Relaxed structures from a DFT study of these cases:
- a layer of atomic N on the Al-terminated NiAl(100) surface; 10.6 N atoms/nm²
- subsurface interstitial N under the Al-terminated NiAl(100) surface
- inward diffusion of N at the Al-terminated NiAl(100) surface
- outward diffusion of N at the Al-terminated NiAl(100) surface
- the transition state for diffusion of N into the Al-terminated NiAl(100) surface

They can include metastable forms, forms that only their symmetry keeps from distorting, and reference structures, such as a clean host or a free molecule. Many lattices were held, and may come from another functional. Learned potentials proposed many of the starting structures, and made any amorphous part.

A slab (40 Al, 7 N and 32 Ni atoms), relaxed in rev-vdW-DF2 with the first 24 atoms held:
79
Lattice="8.1419 0 0 0 8.1419 0 0 0 25" pbc="T T F"
Al 2.035 0 5.5
Al 6.106 0 5.5
Al 0 2.035 5.5
Al 4.071 2.035 5.5
Al 2.035 4.071 5.5
Al 6.106 4.071 5.5
Al 0 6.106 5.5
Al 4.071 6.106 5.5
Ni 0 0 6.939
Ni 4.071 0 6.939
Ni 2.035 2.035 6.939
Ni 6.106 2.035 6.939
Ni 0 4.071 6.939
Ni 4.071 4.071 6.939
Ni 2.035 6.106 6.939
Ni 6.106 6.106 6.939
Al 2.035 0 8.379
Al 6.106 0 8.379
Al 0 2.035 8.379
Al 4.071 2.035 8.379
Al 2.035 4.071 8.379
Al 6.106 4.071 8.379
Al 0 6.106 8.379
Al 4.071 6.106 8.379
Ni 0.005 0 9.848
Ni 2.04 2.04 9.833
Ni 6.111 2.032 9.835
Ni 4.068 4.069 9.841
Ni 8.14 4.075 9.833
Ni 2.031 6.107 9.842
Ni 6.1 6.102 9.838
Ni 4.073 8.14 9.824
Al 2.046 0.006 11.271
Al 0.011 2.042 11.269
Al 4.08 2.033 11.271
Al 2.034 4.079 11.278
Al 6.099 4.063 11.273
Al 4.055 6.099 11.275
Al 8.131 6.111 11.275
Al 6.114 8.133 11.267
Ni 0.022 0.024 12.726
Ni 2.067 2.047 12.717
Ni 6.118 2.027 12.708
Ni 4.058 4.064 12.743
Ni 8.137 4.077 12.705
Ni 2.018 6.129 12.739
Ni 6.063 6.079 12.721
Ni 4.089 8.129 12.696
Al 2.088 0.033 14.145
Al 4.093 2.006 14.147
Al 0.029 2.077 14.125
Al 8.085 6.109 14.11
Al 6.125 8.123 14.104
Al 6.099 4.047 14.152
Al 2.018 4.089 14.154
Al 4.038 6.11 14.176
Ni 8.116 0.124 15.431
Ni 1.851 6.233 15.45
Ni 2.143 1.99 15.519
Ni 6.075 2.051 15.478
Ni 0.047 4.031 15.518
Ni 3.986 4.079 15.496
Ni 6.138 6.006 15.5
Ni 4.32 8.045 15.656
Al 3.521 6.364 17.143
Al 4.32 1.642 17.208
Al 6.236 7.783 17.163
Al 1.506 0.292 17.388
Al 7.595 2.354 17.434
Al 0.173 5.688 17.425
N 7.841 0.546 17.458
Al 2.25 3.569 17.472
Al 5.559 4.401 17.474
N 3.76 4.596 17.537
N 0.456 3.883 17.594
N 6.498 5.994 17.601
N 1.748 6.638 17.551
N 2.552 1.771 17.684
N 5.821 2.605 17.667

A slab (40 Al, 7 N and 32 Ni atoms), relaxed in rev-vdW-DF2 with the first 24 atoms held:
79
Lattice="8.1419 0 0 0 8.1419 0 0 0 25" pbc="T T F"
Al 2.035 0 5.5
Al 6.106 0 5.5
Al 0 2.035 5.5
Al 4.071 2.035 5.5
Al 2.035 4.071 5.5
Al 6.106 4.071 5.5
Al 0 6.106 5.5
Al 4.071 6.106 5.5
Ni 0 0 6.939
Ni 4.071 0 6.939
Ni 2.035 2.035 6.939
Ni 6.106 2.035 6.939
Ni 0 4.071 6.939
Ni 4.071 4.071 6.939
Ni 2.035 6.106 6.939
Ni 6.106 6.106 6.939
Al 2.035 0 8.379
Al 6.106 0 8.379
Al 0 2.035 8.379
Al 4.071 2.035 8.379
Al 2.035 4.071 8.379
Al 6.106 4.071 8.379
Al 0 6.106 8.379
Al 4.071 6.106 8.379
Ni 4.072 0.001 9.841
Ni 8.141 0.001 9.841
Ni 2.036 2.035 9.848
Ni 6.106 2.035 9.838
Ni 4.072 4.07 9.841
Ni 8.141 4.07 9.841
Ni 2.036 6.106 9.824
Ni 6.106 6.106 9.848
Al 2.036 0.002 11.269
Al 6.107 0 11.275
Al 0 2.035 11.275
Al 4.071 2.035 11.275
Al 2.035 4.068 11.268
Al 6.107 4.071 11.275
Al 4.073 6.106 11.268
Al 8.14 6.106 11.268
Ni 2.036 2.035 12.737
Ni 6.106 2.035 12.719
Ni 0.009 4.079 12.731
Ni 4.063 4.079 12.731
Ni 2.036 6.106 12.685
Ni 6.107 6.106 12.737
Ni 0.009 8.133 12.731
Ni 4.063 8.133 12.731
Al 6.107 0.01 14.124
Al 4.082 2.035 14.125
Al 8.131 2.035 14.124
Al 2.036 4.108 14.139
Al 6.107 4.06 14.124
Al 0.038 6.106 14.139
Al 4.033 6.106 14.139
Al 2.035 8.104 14.139
Ni 2.035 2.035 15.414
Ni 6.107 6.106 15.414
Ni 6.107 2.035 15.5
Ni 0.005 4.075 15.482
Ni 4.066 4.075 15.482
Ni 0.005 8.137 15.483
Ni 4.066 8.136 15.482
Ni 2.036 6.106 15.763
Al 2.036 0.079 17.184
Al 2.036 3.992 17.184
Al 4.15 6.106 17.184
Al 8.064 6.106 17.184
Al 6.107 0.006 17.333
Al 4.078 2.035 17.332
Al 8.136 2.035 17.332
Al 6.107 4.064 17.332
N 2.036 2.036 17.43
N 6.107 6.107 17.43
N 6.107 2.034 17.511
N 0.012 4.083 17.529
N 4.06 4.084 17.529
N 0.014 8.129 17.529
N 4.058 8.128 17.529

A slab (40 Al, 7 N and 32 Ni atoms), relaxed in rev-vdW-DF2 with the first 24 atoms held:
79
Lattice="8.1419 0 0 0 8.1419 0 0 0 25" pbc="T T F"
Al 2.035 0 5.5
Al 6.106 0 5.5
Al 0 2.035 5.5
Al 4.071 2.035 5.5
Al 2.035 4.071 5.5
Al 6.106 4.071 5.5
Al 0 6.106 5.5
Al 4.071 6.106 5.5
Ni 0 0 6.939
Ni 4.071 0 6.939
Ni 2.035 2.035 6.939
Ni 6.106 2.035 6.939
Ni 0 4.071 6.939
Ni 4.071 4.071 6.939
Ni 2.035 6.106 6.939
Ni 6.106 6.106 6.939
Al 2.035 0 8.379
Al 6.106 0 8.379
Al 0 2.035 8.379
Al 4.071 2.035 8.379
Al 2.035 4.071 8.379
Al 6.106 4.071 8.379
Al 0 6.106 8.379
Al 4.071 6.106 8.379
Ni 0.026 0.006 9.844
Ni 2.03 2.048 9.833
Ni 6.112 2.035 9.823
Ni 4.048 4.072 9.849
Ni 8.131 4.077 9.834
Ni 2.037 6.109 9.848
Ni 6.105 6.093 9.84
Ni 4.076 8.13 9.828
Al 6.148 8.123 11.242
Al 2.057 0.009 11.277
Al 0.013 2.045 11.283
Al 4.065 2.033 11.257
Al 1.995 4.093 11.292
Al 6.077 4.068 11.267
Al 0.004 6.12 11.277
Al 4.065 6.09 11.282
Ni 6.103 2.015 12.627
Ni 4.152 0 12.653
Ni 2.059 2.083 12.705
Ni 3.972 4.032 12.744
Ni 8.078 4.127 12.735
Ni 6.143 6.084 12.726
Ni 1.991 6.121 12.776
Ni 0.062 8.132 12.769
Al 6.179 0.01 14.059
Al 2.165 0.083 14.09
Al 0.018 2.098 14.13
Al 6.01 3.949 14.097
Al 4.076 6.096 14.076
Al 4.123 1.975 14.2
Al 1.874 4.113 14.262
Al 8.089 6.116 14.3
Ni 2.146 6.351 15.431
Ni 0.204 0.224 15.476
Ni 2.156 2.01 15.534
Ni 3.877 4.065 15.474
Ni 6.133 1.893 15.575
Ni 7.825 3.908 15.637
Ni 4.416 8.009 15.636
Ni 5.835 5.712 15.653
N 7.563 6.288 16.221
Al 6.518 7.758 16.909
Al 5.572 3.938 17.177
Al 3.846 6.154 17.165
Al 0.649 5.528 17.362
Al 1.686 0.194 17.476
Al 4.486 1.357 17.463
N 2.104 6.583 17.549
N 8.036 0.491 17.585
N 3.861 4.381 17.621
Al 7.697 2.282 17.679
Al 2.395 3.328 17.748
N 2.755 1.571 17.949
N 0.614 3.789 17.883
N 5.916 2.358 17.995

A slab (40 Al, 7 N and 32 Ni atoms), relaxed in rev-vdW-DF2 with the first 24 atoms held:
79
Lattice="8.1419 0 0 0 8.1419 0 0 0 25" pbc="T T F"
Al 2.035 0 5.5
Al 6.106 0 5.5
Al 0 2.035 5.5
Al 4.071 2.035 5.5
Al 2.035 4.071 5.5
Al 6.106 4.071 5.5
Al 0 6.106 5.5
Al 4.071 6.106 5.5
Ni 0 0 6.939
Ni 4.071 0 6.939
Ni 2.035 2.035 6.939
Ni 6.106 2.035 6.939
Ni 0 4.071 6.939
Ni 4.071 4.071 6.939
Ni 2.035 6.106 6.939
Ni 6.106 6.106 6.939
Al 2.035 0 8.379
Al 6.106 0 8.379
Al 0 2.035 8.379
Al 4.071 2.035 8.379
Al 2.035 4.071 8.379
Al 6.106 4.071 8.379
Al 0 6.106 8.379
Al 4.071 6.106 8.379
Ni 2.043 2.032 9.829
Ni 4.056 4.064 9.839
Ni 8.124 4.087 9.839
Ni 2.036 6.106 9.832
Ni 6.102 6.106 9.822
Ni 0.025 0.004 9.851
Ni 6.102 2.043 9.863
Ni 4.086 8.125 9.854
Al 6.154 0.013 11.262
Al 4.073 2.029 11.277
Al 0.002 2.054 11.261
Al 2.007 4.078 11.267
Al 6.068 4.076 11.275
Al 0.012 6.123 11.272
Al 4.05 6.065 11.279
Al 2.072 8.126 11.28
Ni 2.012 2.074 12.646
Ni 6.099 6.125 12.643
Ni 0.087 0.032 12.731
Ni 6.133 2.058 12.733
Ni 8.11 4.106 12.694
Ni 4.166 8.067 12.666
Ni 3.936 4.05 12.786
Ni 2.025 6.035 12.795
Al 0.026 2.044 14.148
Al 4.075 1.951 14.071
Al 6.025 4.162 14.092
Al 8.088 6.168 14.13
Al 2.17 8.129 14.083
Al 4.097 6.08 14.213
Al 6.178 8.108 14.166
Al 1.865 4.002 14.41
Ni 6.065 2.104 15.328
Ni 4.008 3.948 15.463
Ni 1.997 6.206 15.506
Ni 0.193 8.14 15.452
Ni 4.242 8.072 15.641
Ni 2.377 1.735 15.664
N 0.811 2.872 15.683
Ni 7.805 4.456 15.681
Ni 6.028 6.204 15.941
Al 6.528 0.207 17.062
Al 3.868 5.836 17.103
Al 4.349 1.885 17.173
Al 5.908 4.053 17.153
N 6.229 2.168 17.38
Al 0.049 2.36 17.402
N 0.186 0.473 17.461
Al 1.961 0.066 17.637
N 4.052 3.989 17.629
Al 0.741 5.225 17.603
N 2.18 6.383 17.623
N 3.018 1.4 18.352
Al 2.574 3.155 18.497
N 0.855 3.655 18.517

A slab (40 Al, 7 N and 32 Ni atoms), relaxed in rev-vdW-DF2 with the first 24 atoms held:
79
Lattice="8.1419 0 0 0 8.1419 0 0 0 25" pbc="T T F"
Al 2.035 0 5.5
Al 6.106 0 5.5
Al 0 2.035 5.5
Al 4.071 2.035 5.5
Al 2.035 4.071 5.5
Al 6.106 4.071 5.5
Al 0 6.106 5.5
Al 4.071 6.106 5.5
Ni 0 0 6.939
Ni 4.071 0 6.939
Ni 2.035 2.035 6.939
Ni 6.106 2.035 6.939
Ni 0 4.071 6.939
Ni 4.071 4.071 6.939
Ni 2.035 6.106 6.939
Ni 6.106 6.106 6.939
Al 2.035 0 8.379
Al 6.106 0 8.379
Al 0 2.035 8.379
Al 4.071 2.035 8.379
Al 2.035 4.071 8.379
Al 6.106 4.071 8.379
Al 0 6.106 8.379
Al 4.071 6.106 8.379
Ni 2.045 2.036 9.844
Ni 6.103 2.039 9.844
Ni 0.001 4.08 9.844
Ni 4.066 4.075 9.842
Ni 2.039 6.101 9.842
Ni 6.099 6.106 9.823
Ni 0.004 8.138 9.843
Ni 4.071 8.135 9.823
Al 0.004 2.038 11.24
Al 6.112 0.005 11.265
Al 4.077 2.038 11.269
Al 2.037 4.071 11.284
Al 6.097 4.073 11.272
Al 0.002 6.112 11.269
Al 4.063 6.098 11.275
Al 2.038 8.132 11.272
Ni 2.082 2.014 12.71
Ni 6.081 2.035 12.725
Ni 8.121 4.117 12.71
Ni 6.095 6.121 12.683
Ni 0 8.115 12.725
Ni 4.086 8.13 12.684
Ni 4.07 4.069 12.757
Ni 2.034 6.105 12.757
Al 0.014 2.048 13.928
Al 2.024 4.058 14.143
Al 4.078 1.978 14.196
Al 6.096 4.131 14.156
Al 4.105 6.139 14.18
Al 8.085 6.112 14.195
Al 2.096 8.13 14.154
Al 6.065 8.099 14.167
Ni 0.011 0.023 15.476
Ni 6.132 2.047 15.475
Ni 4.061 4.052 15.459
Ni 2.018 6.096 15.459
Ni 2.06 1.998 15.573
Ni 8.106 4.094 15.573
N 0.037 2.07 15.762
Ni 6.092 6.117 15.837
Ni 4.083 8.127 15.836
Al 6.227 0.122 17.142
Al 3.953 5.987 17.096
Al 1.946 0.002 17.27
Al 4.04 2.123 17.283
Al 6.108 3.983 17.271
Al 0.089 6.076 17.284
Al 2.024 4.059 17.493
N 4.071 4.091 17.527
N 2.056 6.109 17.527
N 6.033 2.018 17.597
Al 0.029 2.064 17.628
N 8.123 8.066 17.597
N 2.079 2.019 17.715
N 8.128 4.115 17.715

A slab (40 Al, 7 N and 32 Ni atoms), relaxed in rev-vdW-DF2 with the first 24 atoms held:
79
Lattice="8.1419 0 0 0 8.1419 0 0 0 25" pbc="T T F"
Al 2.035 0 5.5
Al 6.106 0 5.5
Al 0 2.035 5.5
Al 4.071 2.035 5.5
Al 2.035 4.071 5.5
Al 6.106 4.071 5.5
Al 0 6.106 5.5
Al 4.071 6.106 5.5
Ni 0 0 6.939
Ni 4.071 0 6.939
Ni 2.035 2.035 6.939
Ni 6.106 2.035 6.939
Ni 0 4.071 6.939
Ni 4.071 4.071 6.939
Ni 2.035 6.106 6.939
Ni 6.106 6.106 6.939
Al 2.035 0 8.379
Al 6.106 0 8.379
Al 0 2.035 8.379
Al 4.071 2.035 8.379
Al 2.035 4.071 8.379
Al 6.106 4.071 8.379
Al 0 6.106 8.379
Al 4.071 6.106 8.379
Ni 4.07 0.008 9.835
Ni 2.022 2.043 9.837
Ni 4.073 4.082 9.828
Ni 2.035 6.107 9.845
Ni 6.111 6.102 9.822
Ni 0.001 8.135 9.834
Ni 6.117 2.037 9.851
Ni 8.139 4.052 9.852
Al 2.038 0.005 11.274
Al 6.109 0.013 11.272
Al 8.132 2.016 11.3
Al 4.072 2.063 11.253
Al 2.032 4.082 11.282
Al 6.11 4.051 11.291
Al 0.012 6.072 11.263
Al 4.065 6.122 11.258
Ni 6.129 6.093 12.619
Ni 4.08 0.094 12.691
Ni 2.086 2.088 12.685
Ni 4.053 4.073 12.7
Ni 0 8.058 12.684
Ni 6.025 2.057 12.802
Ni 0.017 4.032 12.785
Ni 2.009 6.087 12.766
Al 4.106 6.218 13.99
Al 2.056 0.047 14.096
Al 8.111 1.958 14.087
Al 6.037 4.12 14.235
Al 8.107 6.053 14.192
Al 6.136 8.06 14.152
Al 3.999 2.046 14.309
Al 2.1 4.046 14.325
Ni 6.122 1.947 15.462
Ni 8.129 3.933 15.474
Ni 2.008 6.339 15.488
Ni 8.124 8.096 15.567
Ni 1.706 1.764 15.653
Ni 4.052 4.769 15.694
Ni 4.281 7.908 15.724
N 3.147 3.059 15.79
Ni 6.281 6.019 15.858
Al 4.125 1.701 17.086
Al 0.128 5.69 17.206
Al 6.236 7.923 17.195
N 5.751 2.57 17.423
Al 7.571 2.368 17.49
N 0.501 3.885 17.517
Al 5.512 4.394 17.495
Al 3.497 6.422 17.472
N 1.673 6.689 17.516
Al 2.346 3.528 17.636
Al 1.4 0.332 17.78
N 7.748 0.59 17.884
N 3.778 4.706 18.014
N 2.549 1.712 18.061

A slab (40 Al, 7 N and 32 Ni atoms), relaxed in rev-vdW-DF2 with the first 24 atoms held:
79
Lattice="8.1419 0 0 0 8.1419 0 0 0 25" pbc="T T F"
Al 2.035 0 5.5
Al 6.106 0 5.5
Al 0 2.035 5.5
Al 4.071 2.035 5.5
Al 2.035 4.071 5.5
Al 6.106 4.071 5.5
Al 0 6.106 5.5
Al 4.071 6.106 5.5
Ni 0 0 6.939
Ni 4.071 0 6.939
Ni 2.035 2.035 6.939
Ni 6.106 2.035 6.939
Ni 0 4.071 6.939
Ni 4.071 4.071 6.939
Ni 2.035 6.106 6.939
Ni 6.106 6.106 6.939
Al 2.035 0 8.379
Al 6.106 0 8.379
Al 0 2.035 8.379
Al 4.071 2.035 8.379
Al 2.035 4.071 8.379
Al 6.106 4.071 8.379
Al 0 6.106 8.379
Al 4.071 6.106 8.379
Ni 0.015 0.015 9.836
Ni 4.062 0.009 9.843
Ni 2.033 2.038 9.823
Ni 6.11 2.041 9.832
Ni 0.007 4.06 9.836
Ni 4.056 4.058 9.849
Ni 2.035 6.101 9.83
Ni 6.107 6.109 9.858
Al 2.034 0.001 11.278
Al 6.118 0.055 11.257
Al 0.004 2.041 11.29
Al 4.069 2.037 11.281
Al 6.1 4.028 11.27
Al 2.025 4.068 11.29
Al 0.051 6.109 11.263
Al 4.021 6.095 11.265
Ni 6.119 6.121 12.42
Ni 2.041 2.019 12.702
Ni 4.068 8.14 12.711
Ni 0.03 0.013 12.766
Ni 6.109 2.04 12.78
Ni 4.041 4.047 12.771
Ni 8.13 4.076 12.762
Ni 2.023 6.125 12.788
Al 2.075 0.027 14.191
Al 0.04 2.034 14.162
Al 4.05 1.986 14.158
Al 1.997 4.05 14.151
Al 6.093 4.161 14.228
Al 4.114 6.117 14.208
Al 8.054 6.118 14.248
Al 6.117 8.094 14.194
N 6.078 6.113 14.37
Ni 6.11 2.109 15.468
Ni 3.924 3.999 15.482
Ni 1.984 6.171 15.486
Ni 0.012 0.085 15.589
Ni 2.071 1.965 15.611
Ni 0.092 3.969 15.574
Ni 4.186 0.016 15.706
Ni 6.151 6.302 16.344
Al 4.185 2.065 17.112
Al 3.789 6.081 17.154
Al 6.238 0.252 17.312
Al 5.823 4.169 17.292
Al 0.188 5.816 17.323
Al 7.889 2.271 17.385
Al 1.726 0.162 17.473
N 5.996 2.257 17.601
Al 2.178 3.624 17.606
N 3.937 4.21 17.552
N 1.988 6.469 17.57
N 8.061 0.451 17.671
N 0.38 3.981 17.718
N 2.495 1.799 17.802

A slab (40 Al, 7 N and 32 Ni atoms), relaxed in rev-vdW-DF2 with the first 24 atoms held:
79
Lattice="8.1419 0 0 0 8.1419 0 0 0 25" pbc="T T F"
Al 2.035 0 5.5
Al 6.106 0 5.5
Al 0 2.035 5.5
Al 4.071 2.035 5.5
Al 2.035 4.071 5.5
Al 6.106 4.071 5.5
Al 0 6.106 5.5
Al 4.071 6.106 5.5
Ni 0 0 6.939
Ni 4.071 0 6.939
Ni 2.035 2.035 6.939
Ni 6.106 2.035 6.939
Ni 0 4.071 6.939
Ni 4.071 4.071 6.939
Ni 2.035 6.106 6.939
Ni 6.106 6.106 6.939
Al 2.035 0 8.379
Al 6.106 0 8.379
Al 0 2.035 8.379
Al 4.071 2.035 8.379
Al 2.035 4.071 8.379
Al 6.106 4.071 8.379
Al 0 6.106 8.379
Al 4.071 6.106 8.379
Ni 2.03 2.046 9.819
Ni 8.123 4.083 9.813
Ni 6.121 6.087 9.809
Ni 4.08 8.139 9.826
Ni 0.055 0.018 9.855
Ni 6.055 2.016 9.861
Ni 4.046 4.02 9.856
Ni 2.052 6.158 9.865
Al 4.087 6.029 11.245
Al 6.18 8.123 11.248
Al 2.075 0.043 11.337
Al 4.05 2.025 11.34
Al 8.068 2.054 11.25
Al 6.079 4.045 11.3
Al 2.01 4.153 11.258
Al 0.018 6.117 11.29
Ni 1.723 2.351 12.719
Ni 6.146 6.05 12.709
Ni 4.381 7.81 12.724
Ni 0.005 0.001 12.76
N 3.092 1.047 12.755
Ni 6.117 2.041 12.799
Ni 4.055 4.104 12.815
Ni 8.075 4.107 12.764
Ni 2.037 6.132 12.791
Al 2.095 0.113 14.161
Al 4.022 2.006 14.209
Al 8.113 6.101 14.195
Al 6.184 8.081 14.238
Al 8.096 2.055 14.268
Al 1.95 4.145 14.267
Al 6.071 4.091 14.264
Al 4.141 6.068 14.318
Ni 6.002 2.022 15.547
Ni 1.978 6.343 15.459
Ni 0.044 0.055 15.565
Ni 3.877 4.03 15.563
Ni 8.124 3.998 15.638
Ni 2.056 2.001 15.678
Ni 4.286 8.058 15.731
Ni 6.332 6.027 15.861
Al 3.564 6.361 17.242
Al 6.268 7.935 17.157
Al 4.234 1.649 17.306
Al 5.552 4.349 17.314
Al 0.137 5.772 17.301
N 1.76 6.671 17.531
Al 1.502 0.332 17.612
Al 7.602 2.392 17.56
N 5.798 2.564 17.642
N 3.763 4.587 17.645
N 7.847 0.585 17.724
Al 2.213 3.601 17.681
N 0.408 3.976 17.746
N 2.526 1.809 17.942

A slab (40 Al, 7 N and 32 Ni atoms), relaxed in rev-vdW-DF2 with the first 24 atoms held:
79
Lattice="8.1419 0 0 0 8.1419 0 0 0 25" pbc="T T F"
Al 2.035 0 5.5
Al 6.106 0 5.5
Al 0 2.035 5.5
Al 4.071 2.035 5.5
Al 2.035 4.071 5.5
Al 6.106 4.071 5.5
Al 0 6.106 5.5
Al 4.071 6.106 5.5
Ni 0 0 6.939
Ni 4.071 0 6.939
Ni 2.035 2.035 6.939
Ni 6.106 2.035 6.939
Ni 0 4.071 6.939
Ni 4.071 4.071 6.939
Ni 2.035 6.106 6.939
Ni 6.106 6.106 6.939
Al 2.035 0 8.379
Al 6.106 0 8.379
Al 0 2.035 8.379
Al 4.071 2.035 8.379
Al 2.035 4.071 8.379
Al 6.106 4.071 8.379
Al 0 6.106 8.379
Al 4.071 6.106 8.379
Ni 4.089 0.019 9.831
Ni 6.081 2.036 9.835
Ni 4.042 4.074 9.847
Ni 8.134 4.086 9.842
Ni 6.106 6.118 9.831
Ni 2.069 2.035 9.851
Ni 2.032 6.093 9.86
Ni 0.017 8.104 9.851
Al 0.003 2.016 11.086
Al 6.134 0.007 11.293
Al 4.081 2.063 11.34
Al 2.024 4.076 11.308
Al 6.033 4.095 11.265
Al 0.007 6.096 11.321
Al 4.062 6.128 11.297
Al 2.095 8.106 11.286
Ni 7.969 4.014 12.724
Ni 6.062 6.113 12.704
Ni 4.173 0.035 12.761
Ni 2.05 1.942 12.776
Ni 6.116 2.096 12.81
Ni 4.019 4.159 12.823
Ni 2.087 6.116 12.81
Ni 0.127 8.119 12.808
N 0.008 2.012 12.932
Al 8.05 6.009 14.087
Al 4.1 2.08 14.197
Al 1.859 3.961 14.153
Al 6.217 0.027 14.257
Al 6.006 4.207 14.342
Al 4.152 6.245 14.319
Al 2.246 8.131 14.321
Al 8.121 1.946 14.795
Ni 1.841 5.938 15.407
Ni 3.756 4.193 15.472
Ni 0.228 7.85 15.55
Ni 2.207 2.005 15.679
Ni 8.043 4.109 15.711
Ni 4.401 0.157 15.779
Ni 5.93 2.289 15.756
Ni 6.271 6.262 15.842
Al 6.446 0.153 17.108
Al 3.24 6.809 17.143
Al 5.246 4.699 17.282
N 1.38 7.07 17.302
Al 4.153 1.786 17.443
N 3.421 4.991 17.434
Al 8.048 5.926 17.359
Al 1.998 3.823 17.535
Al 1.124 0.706 17.731
N 2.38 2.039 17.811
N 5.492 2.985 17.864
N 0.24 4.2 17.921
Al 7.263 2.75 18.088
N 7.587 0.989 18.325

A slab (40 Al, 7 N and 32 Ni atoms), relaxed in rev-vdW-DF2 with the first 24 atoms held:
79
Lattice="8.1419 0 0 0 8.1419 0 0 0 25" pbc="T T F"
Al 2.035 0 5.5
Al 6.106 0 5.5
Al 0 2.035 5.5
Al 4.071 2.035 5.5
Al 2.035 4.071 5.5
Al 6.106 4.071 5.5
Al 0 6.106 5.5
Al 4.071 6.106 5.5
Ni 0 0 6.939
Ni 4.071 0 6.939
Ni 2.035 2.035 6.939
Ni 6.106 2.035 6.939
Ni 0 4.071 6.939
Ni 4.071 4.071 6.939
Ni 2.035 6.106 6.939
Ni 6.106 6.106 6.939
Al 2.035 0 8.379
Al 6.106 0 8.379
Al 0 2.035 8.379
Al 4.071 2.035 8.379
Al 2.035 4.071 8.379
Al 6.106 4.071 8.379
Al 0 6.106 8.379
Al 4.071 6.106 8.379
Ni 4.091 0.025 9.832
Ni 2.064 2.028 9.829
Ni 4.029 4.083 9.832
Ni 2.025 6.098 9.849
Ni 6.089 6.129 9.815
Ni 0.025 8.11 9.839
Ni 6.123 2.049 9.857
Ni 8.117 4.039 9.858
Al 6.026 4.108 11.249
Al 6.147 0.024 11.28
Al 0.048 1.965 11.257
Al 4.101 2.078 11.293
Al 2.003 4.059 11.285
Al 4.037 6.142 11.271
Al 8.124 6.068 11.266
Al 2.082 8.121 11.28
Ni 8.026 3.978 12.625
Ni 4.16 0.07 12.715
Ni 2.09 1.981 12.714
Ni 6.159 2.079 12.71
Ni 6.03 6.127 12.657
Ni 0.094 8.066 12.719
Ni 4.005 4.179 12.767
Ni 2.016 6.102 12.76
Al 1.912 3.975 14.087
Al 7.983 5.992 14.072
Al 4.094 2.122 14.169
Al 2.228 8.141 14.239
Al 6.209 8.123 14.153
Al 0.246 1.753 14.288
N 7.155 3.111 14.252
Al 4.066 6.299 14.253
Al 5.818 4.363 14.359
Ni 1.779 5.969 15.323
Ni 6.088 2.047 15.489
Ni 3.745 4.277 15.514
Ni 0.164 7.863 15.473
Ni 2.207 2.035 15.618
Ni 4.39 0.209 15.721
Ni 8.108 3.909 15.746
Ni 6.14 6.258 15.864
Al 3.211 6.816 17.035
Al 6.417 0.152 17.083
Al 8.017 5.893 17.235
N 1.329 7.079 17.155
Al 4.259 1.97 17.346
Al 5.195 4.741 17.444
Al 1.999 3.806 17.535
N 3.369 5.025 17.461
Al 1.123 0.73 17.617
N 2.436 2.02 17.707
N 0.227 4.168 17.823
Al 7.187 2.762 18.103
N 7.591 1.006 18.242
N 5.433 3.114 18.2

A slab (40 Al, 7 N and 32 Ni atoms), relaxed in rev-vdW-DF2 with the first 24 atoms held:
79
Lattice="8.1419 0 0 0 8.1419 0 0 0 25" pbc="T T F"
Al 2.035 0 5.5
Al 6.106 0 5.5
Al 0 2.035 5.5
Al 4.071 2.035 5.5
Al 2.035 4.071 5.5
Al 6.106 4.071 5.5
Al 0 6.106 5.5
Al 4.071 6.106 5.5
Ni 0 0 6.939
Ni 4.071 0 6.939
Ni 2.035 2.035 6.939
Ni 6.106 2.035 6.939
Ni 0 4.071 6.939
Ni 4.071 4.071 6.939
Ni 2.035 6.106 6.939
Ni 6.106 6.106 6.939
Al 2.035 0 8.379
Al 6.106 0 8.379
Al 0 2.035 8.379
Al 4.071 2.035 8.379
Al 2.035 4.071 8.379
Al 6.106 4.071 8.379
Al 0 6.106 8.379
Al 4.071 6.106 8.379
Ni 2.04 2.035 9.832
Ni 4.057 4.06 9.832
Ni 8.128 4.087 9.841
Ni 2.033 6.106 9.844
Ni 6.102 6.105 9.832
Ni 4.083 8.13 9.841
Ni 0.016 0.012 9.854
Ni 6.11 2.033 9.852
Al 6.14 -0.001 11.266
Al 4.083 2.017 11.268
Al 0.007 2.066 11.273
Al 2.004 4.076 11.276
Al 6.075 4.068 11.268
Al 4.059 6.074 11.269
Al 8.139 6.134 11.274
Al 2.065 8.136 11.271
Ni 0.077 0.069 12.736
Ni 2.059 2.048 12.667
Ni 6.124 2.03 12.727
Ni 3.976 4.021 12.728
Ni 8.084 4.14 12.71
Ni 2.028 6.089 12.744
Ni 6.082 6.103 12.688
Ni 4.143 8.078 12.694
Al 2.155 0.012 14.118
Al 4.079 1.955 14.13
Al 0.067 2.141 14.14
Al 5.999 4.106 14.101
Al 8.101 6.176 14.133
Al 6.18 8.118 14.126
Al 4.053 6.014 14.157
Al 1.947 4.069 14.251
Ni 0.158 0.148 15.416
Ni 6.162 2.1 15.383
Ni 2.122 1.957 15.53
Ni 7.922 4.193 15.493
Ni 1.956 6.192 15.466
Ni 3.973 3.9 15.562
Ni 4.259 7.943 15.559
Ni 6.047 6.133 15.718
Al 6.434 0.083 17.004
Al 4.294 1.636 16.986
N 7.05 5.196 17.083
Al 3.781 5.936 17.069
Al 5.782 3.908 17.3
N 0.071 0.424 17.427
Al 1.852 0.054 17.502
N 6.098 2.061 17.477
Al 8.028 2.282 17.468
N 2.046 6.377 17.543
N 4.024 4.196 17.733
Al 0.639 5.195 17.656
N 2.943 1.377 18.166
Al 2.586 3.145 18.301
N 0.851 3.552 18.413
